DFT results

* CdGa4P4S (#160): r2SCAN+rVV10 formation energy -0.55 eV/atom
* ScNb2O6 (#14): r²SCAN formation energy -3.13 eV/atom
* thorium dodecaboride (ThB12) (#225): the Boltzmann equation for a metal (r2SCAN, scaled by Ziman's formula, with PBEsol's spin-orbit correction) phonon-limited resistivity at 77 K by Ziman's formula 0.243 μΩ cm
* Y6IrCd5 (#71): r²SCAN shear modulus 31 GPa, Young's modulus 81 GPa
* Ni2TiIn (Fm-3m): r²SCAN resistivity at 300 K of a square wire 8 nm wide in r2SCAN, with any correction for spin-orbit coupling 63.9 μΩ cm, Drude lifetime of the electrons at 300 K in r2SCAN, with any correction for spin-orbit coupling 5.7 fs, phonon-limited resistivity at 77 K by Ziman's formula 11.18 μΩ cm, plasma energy in r2SCAN, with any correction for spin-orbit coupling 3.93 eV, rise of the phonon-limited resistivity with temperature at 300 K in r2SCAN, with any correction for spin-orbit coupling 0.348 % per K, ratio of the highest to the lowest resistivity by direction in r2SCAN, with any correction for spin-orbit coupling 1.00
* defect chalcopyrite manganese gallium sulfide, temperature: 300: HSE share of the heat-carrying phonons' scattering that is by four-phonon collisions at 300 K by the Boltzmann equation in HSE06 9.7 %, free path beyond which half of the heat is carried at 300 K by the Boltzmann equation in HSE06 126.8 nm
* BiInSe3 (#160), temperature: 600, bands: hse06, doping: 19: Boltzmann transport with scattering in proportion to the density of states (r2SCAN's bands fitted to HSE06's, with spin-orbit coupling) Seebeck coefficient with 10¹⁹ electrons per cm³ at 600 K, with scattering in proportion to the density of states -169 μV/K, Seebeck coefficient with 10¹⁹ holes per cm³ at 600 K, with scattering in proportion to the density of states 236 μV/K
* BiNiO(AsO4) (#2): r2SCAN+U net magnetic moment 0.00 μB/atom
* LiRu2Si (#225): G₀W₀@r2SCAN lifetime of electrons at 2 eV by G0W0 5.1 fs, inelastic mean free path of electrons at 2 eV by G0W0 3.6 nm, inelastic mean free path of electrons at 5 eV by G0W0 2.0 nm, lifetime of holes at 2 eV by G0W0 2.2 fs, inelastic mean free path of holes at 2 eV by G0W0 0.7 nm
* Co3B (Pnma): G₀W₀@PBEsol lifetime of electrons at 2 eV by G0W0 from PBEsol 2.8 fs, inelastic mean free path of electrons at 2 eV by G0W0 from PBEsol 1.1 nm, inelastic mean free path of electrons at 5 eV by G0W0 from PBEsol 0.6 nm, lifetime of holes at 2 eV by G0W0 from PBEsol 2.1 fs, inelastic mean free path of holes at 2 eV by G0W0 from PBEsol 0.2 nm, ratio of majority to minority electrons' paths at 2 eV by G0W0 from PBEsol 4.5
* HfSn (#198): r²SCAN formation energy -0.29 eV/atom
* SmIO5(11-2) (#15): r2SCAN+rVV10 surface energy 0.82 J/m2
* CsHoCdTe3 (#63): r2SCAN+rVV10 bulk modulus 22 GPa
* LaCoSiN (#129): r²SCAN largest atomic moment 0.53 μB, magnetisation 0.02 T, size of the spin polarisation at Fermi level 49 %, lead of parallel spins over the best other order 44 meV per magnetic atom
* Ga4SbP3 (#38): r2SCAN+rVV10 bulk modulus 78 GPa
* Pr4GaSe3 (Pm-3m): r²SCAN bulk modulus 70 GPa